[r²SCAN] scandium sesquitelluride (P2_1/m, no. 11) (remark: without LO-TO splitting): maximum zone-center phonon frequency (no LO-TO splitting) = 267 cm-1
[HISS] Pt4Ru (R-3m, no. 166): theoretical VBM–CBM gap = 0.00 eV